{"compound": "monoclinic Ag₃Zn₃Ga₂ intermetallic", "space_group": "C2/m", "method": "r2SCAN", "4d orbital population per Ag atom (occupied states)": 9.8, "mean energy of the filled silver 4d states measured from the Fermi level [eV]": -5.46, "3d orbital population per Zn atom (occupied states)": 10, "mean energy of the filled zinc 3d states measured from the Fermi level [eV]": -7.85, "4s orbital population per Ga atom (occupied states)": 1.3, "mean energy of the filled gallium 4s states measured from the Fermi level [eV]": -6.08}
{"compound": "monoclinic YMgRu intermetallic", "space_group": "P2₁/c", "method": "r2SCAN", "4d orbital population per Y atom (occupied states)": 2.1, "mean energy of the filled yttrium 4d states measured from the Fermi level [eV]": -1.90, "4d orbital population per Ru atom (occupied states)": 7.7, "mean energy of the filled ruthenium 4d states measured from the Fermi level [eV]": -2.00}
{"compound": "triclinic lithium manganese oxide (Li₂Mn₃O₇)", "space_group": "P1̄", "method": "r²SCAN+U", "3d orbital population per Mn atom (occupied states)": 4.8, "DOS-weighted average of E − E_VBM over occupied Mn 3d states [eV]": -4.02, "2p orbital population per O atom (occupied states)": 5.0, "DOS-weighted average of E − E_VBM over occupied O 2p states [eV]": -2.97}
{"compound": "FeNi5Rh4", "space_group": "C2/m", "method": "r2SCAN", "3d orbital population per Fe atom (occupied states)": 6.5, "mean energy of the filled iron 3d states measured from the Fermi level [eV]": -3.44, "3d orbital population per Ni atom (occupied states)": 8.7, "mean energy of the filled nickel 3d states measured from the Fermi level [eV]": -2.20, "4d orbital population per Rh atom (occupied states)": 8.3, "mean energy of the filled rhodium 4d states measured from the Fermi level [eV]": -2.95}